First-principles data

When the (0 0 1) La₅Ru₂ surface (C2/c) (terminated by half a plane of La, with La and La beneath) is calculated with DFT-r2SCAN, the work function φ is 2.5 eV. We ran DFT-r2SCAN on a neutral Nb vacancy in Nb3Sb (Pm-3n) (Nb-rich) and found that its formation energy without structural relaxation is 2.59 eV and its net moment change is 0.0 μ_B. We ran DFT-r2SCAN on the (1 1 0) A15 trichromium silicide surface (terminated by half a plane of Cr, with Cr and Si beneath) and found that its work function φ is 4.4 eV. Experimentally, Cr3Si (phase not stated) has a work function of 3.23 eV (1400 K, thermionic emission). When the (0 0 1) brannerite-type manganese(II) metavanadate surface (C2/m) (O-terminated, with V beneath, from the bulk band edges) is calculated with r2SCAN+U, the E_vac − E_CBM is 4.5 eV. We ran r2SCAN with HSE06 band edges on Fᵢ in CaInF₅ (C2/c) (under the most favorable growth conditions for the defect) and found that its charge-state +1 formation energy (E_F at the VB maximum) is 0.49 eV, its charge-state 0 formation energy (E_F at the VB maximum) is 1.55 eV and its charge-state -1 formation energy (E_F at the VB maximum) is 3.45 eV. When Y_Hf in hafnium zirconate (HfZrO₄) (Pc) (long-range-ordered alloy) is calculated with DFT-HSE06 (remark: the host may rearrange around Y_Hf(+1)), the net spin magnetic moment m_s at defect charge +1 is 2 μ_B. When the (112̄0) nitrate of potash-III surface (O-terminated, with KNO beneath, from the bulk band edges) is calculated with DFT-HSE06, the E_vac − E_CBM is 2.4 eV. We ran DD-RSH-CAM on C on N's site in Ca2GeSiN4 (I-4) and found that its E(3+/2+) - E_VBM is 1.47 eV, its E_CBM - E(3+/2+) is 4.08 eV, its acceptor ionization energy (0/-) is 2.32 eV and its E_CBM - E(0/-) is 3.24 eV.